Computed values

unpassivated GaAs(110) surface, etch step *Ga + *AsH2 + HF(g) → *Ga-F + AsH3(g) (HF turning AsH2 into AsH3; once the site has reacted with 2 HF), 1.35 nm² surface cell by RPBE//r2SCAN+rVV10 (remark: not checked against measurements; a better way to the gas may need less) => effective activation energy Ea,eff (largest rise from any state to any subsequent state, desorption included) 0.27 eV
β-Si3N4(0001) with 6.0 NH2 and 6.0 NH per nm², reaction Ga-N-H* + TiCl4 → Ga-N-TiCl3* + HCl (next cycle's ligand exchange; following N-H* + GaMe3 → N-GaMe2* + CH4 and then N-GaMe2* + NH3 → N-GaMe(NH2)* + CH4 and then N-GaMe(NH2)* + NH3 → N-Ga(NH2)2* + CH4; the grafted Ga is bonded to one N and one NH2 of the surface), 1.50 nm² cell by HSE06-D3(BJ)//r2SCAN+rVV10 with a ωB97M-V cluster correction (remark: r2SCAN+rVV10 missed its lab check on barriers; a higher saddle may lie on the way; the path ends above the lowest product, and the step's own rise may be far lower) => overall ΔE‡ including the desorption step (greatest rise from any state to any that follows it) 1.87 eV
CaF2(111), ligand transfer F* + HCl → Cl* + HF, which hands Cl to a top Ca atom (originally bonded to 7 F), 1.52 nm² cell by rev-vdW-DF2//r2SCAN+rVV10 (remark: r2SCAN+rVV10 missed its lab check on barriers; a higher saddle may lie on the way; a more strongly bound state lies off this path) => Ea,overall (largest rise from any state to a later one, incl. desorption) 0.37 eV
oxygen diffusion from below toward the Ru(10-11) surface, O_sub → O_ads at 1.5 atoms nm⁻², minimum-energy sites, subsurface site taken within the first 2.15 Å by rev-vdW-DF2 (remark: this method missed its lab check) => overall classical barrier height (ZPE excluded) 0.08 eV, ZPE correction to Ea -0.05 eV, frequency factor at 300 °C 1.2e+13 s⁻¹
α-quartz SiO2(10-10) with 7.6 × 10¹⁴ vicinal silanols cm⁻², etch step (*O)2SiF2 + HF(g) + NH3(g) → (*O)SiF3 + *OH + NH3(g) (HF breaking the Si-O back bond, with NH3 as the proton's relay; once the site has reacted with 1 HF), 1.31 nm² surface cell by r2SCAN+rVV10 (remark: this method missed its lab check on barriers; a better way to the gas may need less; a lower path may exist; a proton is already shared or passed in the adsorbed state) => effective activation energy Ea,eff (largest rise from any state to any subsequent state, desorption included) 1.62 eV
inward diffusion of F at the Rh(110) surface, 1.6 F atoms/nm², from its most stable site on the surface to that up to 2.15 Å deep by BEEF-vdW on rescaled rev-vdW-DF2 geometries (remark: not checked against measurements; the saddle leads to a state with a displaced host atom) => overall classical barrier height (ZPE excluded) 4.35 eV
near-surface outward diffusion of atomic N in the Si-terminated NbSi2(10-12) slab, N_sub → N_ads at 1.0 atoms nm⁻², minimum-energy sites, subsurface site taken within the first 2.15 Å by r2SCAN+rVV10 on rescaled rev-vdW-DF2 geometries (remark: not checked against measurements) => overall classical barrier height (ZPE excluded) 0.60 eV
out-diffusion of C at the γ-TiAl(110) surface terminated by Al, indices of the four-atom cell, 1.5 C atoms/nm², from its most stable site 2.15 to 5 Å deep to that up to 2.15 Å deep by RPBE on rescaled rev-vdW-DF2 geometries (remark: not checked against measurements; a whole plane shifted sideways, so it may depend on the slab's size) => overall classical barrier height (ZPE excluded) 2.28 eV